Calculations on ZnN6 (zinc nitride) in No. 5 (-2.4% biaxial strain in the (001) plane) with r²SCAN yield a lattice strain Δd/d0 of the (001) planes of 1.700 %. Calculations on chalcopyrite CuInS2 in I-42d (+3% biaxial strain in the (001) plane) with r²SCAN yield a lattice strain Δd/d0 of the (001) planes of -4.025 %. With r²SCAN, we obtain for ordered Ga0.2Al0.8P in No. 82 (-1.6% biaxial strain in the (001) plane) a lattice strain Δd/d0 of the (001) planes of 1.506 %. With r²SCAN, we obtain for lanthanum oxyselenide (La2O2Se) in No. 139 (-0.5% biaxial strain in the (001) plane) a lattice strain Δd/d0 of the (001) planes of 0.288 %. With r²SCAN, we obtain for PoGa2S4 in No. 87 (+1.2% biaxial strain in the (001) plane) a lattice strain Δd/d0 of the (001) planes of -0.217 %. With r²SCAN, we obtain for AgHg2GaTe4 in I-42m (-1.2% biaxial strain in the (001) plane) a lattice strain Δd/d0 of the (001) planes of 1.606 %. With HSE06, we obtain for zinc indium selenide (ZnIn2Se4) in No. 111 (+2% biaxial strain in the (001) plane) a lattice strain Δd/d0 of the (001) planes of -2.260 %. Calculations on LaRu2SiAs in No. 107 (-0.5% biaxial strain in the (001) plane) with r²SCAN yield a lattice strain Δd/d0 of the (001) planes of 0.491 %. Calculations on Al2GeSe in I-42d (+2% biaxial strain in the (001) plane) with r²SCAN yield a lattice strain Δd/d0 of the (001) planes of -1.867 %. With r²SCAN, we obtain for SnSi7 in P-4m2 (-0.5% biaxial strain in the (001) plane) a lattice strain Δd/d0 of the (001) planes of 0.373 %. With HSE06, we obtain for AlB2N3 in No. 115 (+0.5% biaxial strain in the (001) plane) a lattice strain Δd/d0 of the (001) planes of -0.272 %. With r²SCAN, we obtain for In3BN2P2 in No. 115 (+0.75% biaxial strain in the (001) plane) a lattice strain Δd/d0 of the (001) planes of -0.728 %. Calculations on ordered Cd0.4Hg0.4Zn0.2S in No. 119 (-1.5% biaxial strain in the (001) plane) with HSE06 yield a lattice strain Δd/d0 of the (001) planes of 2.020 %. With r²SCAN, we obtain for ordered Sc0.5Al0.5N in No. 123 (+3.6% biaxial strain in the (001) plane) a lattice strain Δd/d0 of the (001) planes of -2.232 %. Calculations on In2AlP2As in No. 119 (+1.6% biaxial strain in the (001) plane) with r²SCAN yield a lattice strain Δd/d0 of the (001) planes of -1.750 %. With r²SCAN, we obtain for SrCaSb4 in P-1 (+0.5% biaxial strain in the (001) plane) a lattice strain Δd/d0 of the (001) planes of -0.448 %. Calculations on BeHg3S4 (beryllium mercury sulfide) in No. 121 (-0.5% biaxial strain in the (001) plane) with HSE06 yield a lattice strain Δd/d0 of the (001) planes of 0.651 %. Calculations on MgZnO2 in I41/amd (-1.5% biaxial strain in the (001) plane) with r²SCAN yield a lattice strain Δd/d0 of the (001) planes of 1.524 %. Calculations on Au2Cu2SnSb (gold copper tin antimonide) in No. 107 (+2% biaxial strain in the (001) plane) with r²SCAN yield a lattice strain Δd/d0 of the (001) planes of -2.225 %. With r²SCAN, we obtain for ordered Sn0.125Ge0.125Si0.75 in No. 111 (-1.2% biaxial strain in the (001) plane) a lattice strain Δd/d0 of the (001) planes of 0.890 %. With HSE06, we obtain for ordered Mg0.5Hg0.5Te in No. 115 (+0.5% biaxial strain in the (001) plane) a lattice strain Δd/d0 of the (001) planes of -0.674 %. Calculations on Fe3GaAl2 in P4/mmm (-2.4% biaxial strain in the (001) plane) with PBEsol yield a lattice strain Δd/d0 of the (001) planes of 2.938 %. With r²SCAN, we obtain for ordered Ga0.25Al0.75N in No. 115 (-1.2% biaxial strain in the (001) plane) a lattice strain Δd/d0 of the (001) planes of 1.273 %. Calculations on intermetallic Ta3Nb4 in No. 139 (-2.4% biaxial strain in the (001) plane) with r²SCAN yield a lattice strain Δd/d0 of the (001) planes of 2.842 %.